DFT results

Within PBEsol, Cu$_2$TeSe$_3$(010) (Cc) (film 5.7 angstroms in thickness) is found to have a conduction band minimum below the vacuum level of 4.5 eV.

Within r2SCAN, the (100) surface of AcOBr (P4/nmm) (8.5 Å film) is found to have a conduction band minimum below the vacuum level of 1.3 eV.